[TASK on r2SCAN+rVV10 geometries] MFM capacitor at V = 0 (film: Pca21 HfO2 (001), both electrodes: Ir (111)), 8 cation planes thick, fcc Ir strained to fit the film, abrupt single-domain model, polarization counted from cubic fluorite (remark: the same calculation in r2SCAN+rVV10 missed its lab check; the electrode is strained by up to 6.4%; includes any change in the interface's bonding): electron barrier change ΔΦ_n upon polarization switching (away from the electrode minus toward it) = -0.09 eV
[r2SCAN+rVV10] a shorted capacitor of polar (Pca21) Hf0.5Zr0.5O2 (001) between O-ended IrO2(100) electrodes, 8 cation planes thick, ordered alloy, rutile IrO2 strained to fit the film, abrupt single-domain model, polarization counted from cubic fluorite (remark: this method missed its lab check; includes any change in the interface's bonding): electron barrier change ΔΦ_n upon polarization switching (away from the electrode minus toward it) = 1.76 eV, thick-film-scaled ΔΦ_B for electrons (P away from electrode − P toward electrode) = 3.55 eV, effective charge-screening length l_eff = 0.287 Å
[TASK on r2SCAN+rVV10 geometries] a shorted capacitor of polar (Pca21) Hf0.5Zr0.5O2 (001) between W(110) electrodes, 8 cation planes thick, ordered alloy, bcc W strained to fit the film, abrupt single-domain model, polarization counted from cubic fluorite, with 1/2 O removed and 1/2 F added for each outermost cation at its top interface, at the bottom electrode (remark: the same calculation in r2SCAN+rVV10 missed its lab check; includes any change in the interface's bonding): electron barrier change ΔΦ_n upon polarization switching (away from the electrode minus toward it) = -0.29 eV
[PBEsol on r2SCAN+rVV10 geometries] short-circuited VN(111)/AlN(0001)/VN(111) capacitor with a wurtzite film and N-terminated electrodes, 8 cation planes thick, rock-salt VN strained to fit the film, abrupt single-domain model (remark: the same calculation in r2SCAN+rVV10 missed its lab check; the electrode is strained by up to 5.6%; an electrode reconstructed; includes any change in the interface's bonding): electron barrier change ΔΦ_n upon polarization switching (away from the electrode minus toward it) = -0.47 eV
[TASK on r2SCAN+rVV10 geometries] tetragonal (P4mm) PbTiO3(001) sandwiched between short-circuited Pt(001) electrodes, 17 cation planes thick, ending in PbO, at -1% biaxial strain, fcc Pt strained to fit the film, abrupt single-domain model (remark: the same calculation in r2SCAN+rVV10 missed its lab check; includes any change in the interface's bonding): electron barrier change ΔΦ_n upon polarization switching (away from the electrode minus toward it) = 0.56 eV
[PBEsol on r2SCAN+rVV10 geometries] a shorted capacitor of tetragonal (P4mm) BaTiO3 (001) between Pt(001) electrodes, 9 cation planes thick, ending in BaO, fcc Pt strained to fit the film, abrupt single-domain model (remark: the same calculation in r2SCAN+rVV10 missed its lab check; the film is so thin that its interfaces distort its middle; includes any change in the interface's bonding): electron barrier change ΔΦ_n upon polarization switching (away from the electrode minus toward it) = -0.23 eV
[PBEsol with a finer k-mesh on r2SCAN+rVV10 geometries] short-circuited IrAl/PbTiO3/IrAl (001) heterostructure with Ir-terminated IrAl and with PbTiO3 in the tetragonal P4mm phase, 17 cation planes thick, ending in TiO2, CsCl-type IrAl strained to fit the film, abrupt single-domain model (remark: the same calculation in r2SCAN+rVV10 missed its lab check; the electrode is strained by up to 8.3%; carriers spilled into the film in r2SCAN+rVV10, so barriers and fields reflect a pinned band edge, not the interface; includes any change in the interface's bonding): electron barrier change ΔΦ_n upon polarization switching (away from the electrode minus toward it) = 0.74 eV
[PBEsol on r2SCAN+rVV10 geometries] a shorted capacitor of tetragonal (P4mm) PbTiO3 (001) between RuO2-ended SrRuO3(001) electrodes, 13 cation planes thick, ending in PbO, cubic perovskite SrRuO3 strained to fit the film, abrupt single-domain model (remark: the same calculation in r2SCAN+rVV10 missed its lab check; a band edge is near the Fermi level in r2SCAN+rVV10, so carriers may spill into the film; includes any change in the interface's bonding): electron barrier change ΔΦ_n upon polarization switching (away from the electrode minus toward it) = 0.96 eV
[r2SCAN+rVV10] MFM capacitor at V = 0 (film: Pca21 Hf0.5Zr0.5O2 (001), both electrodes: Mo (110)), 8 cation planes thick, ordered alloy, bcc Mo strained to fit the film, abrupt single-domain model, polarization counted from cubic fluorite, with 1/2 O removed and 1/2 N added for each outermost cation at its top interface, at the bottom electrode (remark: this method missed its lab check; includes any change in the interface's bonding): electron barrier change ΔΦ_n upon polarization switching (away from the electrode minus toward it) = 0.19 eV, thick-film-scaled ΔΦ_B for electrons (P away from electrode − P toward electrode) = 0.19 eV, effective charge-screening length l_eff = 0.015 Å
[PBEsol on r2SCAN+rVV10 geometries] MFM capacitor at V = 0 (film: Pca21 Hf0.5Zr0.5O2 (111), both electrodes: Ti (0001)), 6 cation planes thick, ordered alloy, hcp Ti strained to fit the film, abrupt single-domain model, polarization counted from cubic fluorite (remark: the same calculation in r2SCAN+rVV10 missed its lab check; the electrode is strained by up to 7.9%; an electrode reconstructed; includes any change in the interface's bonding): electron barrier change ΔΦ_n upon polarization switching (away from the electrode minus toward it) = -0.10 eV
[PBEsol on r2SCAN+rVV10 geometries] wurtzite Al0.67Sc0.33N(0001) film sandwiched between two Al(111) electrodes under short-circuit boundary conditions, 8 cation planes thick, ordered alloy with zigzag chains of the rarer cation, fcc Al strained to fit the film, abrupt single-domain model, with 1/3 N added for each outermost cation at its top interface, at the bottom electrode (remark: the same calculation in r2SCAN+rVV10 missed its lab check; an electrode reconstructed; includes any change in the interface's bonding): electron barrier change ΔΦ_n upon polarization switching (away from the electrode minus toward it) = -0.23 eV
[TASK on r2SCAN+rVV10 geometries] MFM capacitor at V = 0 (film: Pca21 ZrO2 (001), both electrodes: Al (111)), 8 cation planes thick, fcc Al strained to fit the film, abrupt single-domain model, polarization counted from cubic fluorite (remark: the same calculation in r2SCAN+rVV10 missed its lab check; the electrode is strained by up to 6.5%; includes any change in the interface's bonding): electron barrier change ΔΦ_n upon polarization switching (away from the electrode minus toward it) = -0.14 eV
[RPBE on r2SCAN+rVV10 geometries] MFM capacitor at V = 0 (film: Pca21 Hf0.5Zr0.5O2 (111), both electrodes: Ru (0001)), 6 cation planes thick, ordered alloy, hcp Ru strained to fit the film, abrupt single-domain model, polarization counted from cubic fluorite, with 1/2 O removed for each outermost cation at its top interface, at the bottom electrode (remark: the same calculation in r2SCAN+rVV10 missed its lab check; includes any change in the interface's bonding): electron barrier change ΔΦ_n upon polarization switching (away from the electrode minus toward it) = -0.22 eV
[r2SCAN+rVV10] wurtzite Al0.67Sc0.33N(0001) film sandwiched between two Pt(111) electrodes under short-circuit boundary conditions, 8 cation planes thick, ordered alloy with zigzag chains of the rarer cation, fcc Pt strained to fit the film, abrupt single-domain model, with 1/3 H added for each outermost cation at its top interface, at the bottom electrode (remark: this method missed its lab check; includes any change in the interface's bonding): electron barrier change ΔΦ_n upon polarization switching (away from the electrode minus toward it) = -0.30 eV, thick-film-scaled ΔΦ_B for electrons (P away from electrode − P toward electrode) = -0.29 eV, effective charge-screening length l_eff = -0.012 Å
[PBEsol on r2SCAN+rVV10 geometries] a shorted capacitor of tetragonal (P4mm) PbZr0.5Ti0.5O3 (001) between VO2-ended SrVO3(001) electrodes, 17 cation planes thick, ending in PbO, ordered alloy, cubic perovskite SrVO3 strained to fit the film, abrupt single-domain model (remark: the same calculation in r2SCAN+rVV10 missed its lab check; sensitive to spin; a band edge is near the Fermi level in r2SCAN+rVV10, so carriers may spill into the film; includes any change in the interface's bonding): electron barrier change ΔΦ_n upon polarization switching (away from the electrode minus toward it) = 1.08 eV
[TASK on r2SCAN+rVV10 geometries] orthorhombic (Pca2_1) HfO2(111) ferroelectric capacitor with N-terminated WN(0001) electrodes at zero bias, 6 cation planes thick, NiAs-type WN strained to fit the film, abrupt single-domain model, polarization counted from cubic fluorite (remark: the same calculation in r2SCAN+rVV10 missed its lab check; the electrode is strained by up to 5.0%; an electrode reconstructed; includes any change in the interface's bonding): electron barrier change ΔΦ_n upon polarization switching (away from the electrode minus toward it) = -0.89 eV
[r2SCAN+rVV10] short-circuited metal-ferroelectric-metal capacitor with (001)-oriented Pca21 ZrO2 and RhAl(110) electrodes, 8 cation planes thick, CsCl-type RhAl strained to fit the film, abrupt single-domain model, polarization counted from cubic fluorite (remark: this method missed its lab check; includes any change in the interface's bonding): electron barrier change ΔΦ_n upon polarization switching (away from the electrode minus toward it) = -0.24 eV, thick-film-scaled ΔΦ_B for electrons (P away from electrode − P toward electrode) = -0.21 eV, effective charge-screening length l_eff = -0.018 Å
[r2SCAN+rVV10] short-circuited TaN(111)/Zn0.67Mg0.33O(0001)/TaN(111) capacitor with a wurtzite film and Ta-terminated electrodes, 8 cation planes thick, ordered alloy with zigzag chains of the rarer cation, rock-salt TaN strained to fit the film, single domain (remark: this method missed its lab check; an interface reacted; carriers spilled into the film in r2SCAN+rVV10, so barriers and fields reflect a pinned band edge, not the interface; includes any change in the interface's bonding): electron barrier change ΔΦ_n upon polarization switching (away from the electrode minus toward it) = 0.46 eV, thick-film-scaled ΔΦ_B for electrons (P away from electrode − P toward electrode) = 0.47 eV, effective charge-screening length l_eff = 0.025 Å
[PBEsol with a finer k-mesh on r2SCAN+rVV10 geometries] wurtzite Al0.67Sc0.33N(0001) film sandwiched between two V(001) electrodes under short-circuit boundary conditions, 8 cation planes thick, ordered alloy with zigzag chains of the rarer cation, bcc V strained to fit the film, single domain (remark: the same calculation in r2SCAN+rVV10 missed its lab check; the electrode is strained by up to 5.4%; an interface reacted; a band edge is near the Fermi level in r2SCAN+rVV10, so carriers may spill into the film; includes any change in the interface's bonding): electron barrier change ΔΦ_n upon polarization switching (away from the electrode minus toward it) = 0.72 eV
[PBEsol on r2SCAN+rVV10 geometries] tetragonal (P4mm) PbZr0.5Ti0.5O3(001) sandwiched between short-circuited Ag(001) electrodes, 17 cation planes thick, ending in (Zr,Ti)O2, ordered alloy, fcc Ag strained to fit the film, abrupt single-domain model (remark: the same calculation in r2SCAN+rVV10 missed its lab check; sensitive to the k-mesh; a band edge is near the Fermi level in r2SCAN+rVV10, so carriers may spill into the film; includes any change in the interface's bonding): electron barrier change ΔΦ_n upon polarization switching (away from the electrode minus toward it) = 1.51 eV
[TASK on r2SCAN+rVV10 geometries] a shorted capacitor of wurtzite AlN (0001) between N-ended HfN(111) electrodes, 8 cation planes thick, rock-salt HfN strained to fit the film, abrupt single-domain model (remark: the same calculation in r2SCAN+rVV10 missed its lab check; includes any change in the interface's bonding): electron barrier change ΔΦ_n upon polarization switching (away from the electrode minus toward it) = -1.77 eV
[PBEsol on r2SCAN+rVV10 geometries] short-circuited TiC(111)/GaN(0001)/TiC(111) capacitor with a wurtzite film and C-terminated electrodes, 8 cation planes thick, rock-salt TiC strained to fit the film, single domain (remark: the same calculation in r2SCAN+rVV10 missed its lab check; an interface reacted; a band edge is near the Fermi level in r2SCAN+rVV10, so carriers may spill into the film; includes any change in the interface's bonding): electron barrier change ΔΦ_n upon polarization switching (away from the electrode minus toward it) = -1.51 eV
[LDA on r2SCAN+rVV10 geometries] a shorted capacitor of tetragonal (P4mm) KNbO3 (001) between V(001) electrodes, 17 cation planes thick, ending in NbO2, bcc V strained to fit the film, abrupt single-domain model (remark: the same calculation in r2SCAN+rVV10 missed its lab check; the electrode is strained by up to 5.8%; sensitive to spin; carriers spilled into the film in r2SCAN+rVV10, so barriers and fields reflect a pinned band edge, not the interface; includes any change in the interface's bonding): electron barrier change ΔΦ_n upon polarization switching (away from the electrode minus toward it) = 0.68 eV
[PBEsol on r2SCAN+rVV10 geometries] a shorted capacitor of tetragonal (P4mm) KNbO3 (001) between Au(001) electrodes, 17 cation planes thick, ending in NbO2, fcc Au strained to fit the film, abrupt single-domain model (remark: the same calculation in r2SCAN+rVV10 missed its lab check; sensitive to the k-mesh; carriers spilled into the film in r2SCAN+rVV10, so barriers and fields reflect a pinned band edge, not the interface; includes any change in the interface's bonding): electron barrier change ΔΦ_n upon polarization switching (away from the electrode minus toward it) = 0.04 eV